Within r2SCAN+rVV10, Ca3YTe4 (Cmmm) is found to have a D(EF) with spin-orbit interaction of 0.28 per eV per atom.
VCrIr3 (No. 2) was studied in r²SCAN, where its D(EF) with spin-orbit interaction equals 0.69 per eV per atom and its cohesive energy with SOC equals 5.81 eV/atom.
Ca2MgIr2Al (No. 72) was studied in r²SCAN, where its D(EF) with spin-orbit interaction equals 0.27 per eV per atom and its cohesive energy with SOC equals 4.23 eV/atom.
Ni4GeSb (No. 63) was studied in r²SCAN, where its D(EF) with spin-orbit interaction equals 0.61 per eV per atom.